Computed values

amorphous In-Ga-Zn oxide (In:Ga:Zn = 2:2:1), O atom (bonded to 1 In, 1 Ga and 1 Zn at 1.86 to 2.09 Å), defect-free, quenched sample 2 by LAK on r2SCAN geometries (remark: such values missed their lab check; a learned potential made the glass; the sign means little, as η is near 1) => quadrupole coupling C_Q of ¹⁷O -3.32 MHz
a 6-atom Au cluster on bare TiN(100), unreacted with the surface by RPBE (remark: the same calculation in r2SCAN+rVV10 missed its lab check; a larger cell may hold a lower, longer shape) => energy of the heaped or upright form less the flat-lying form 0.28 eV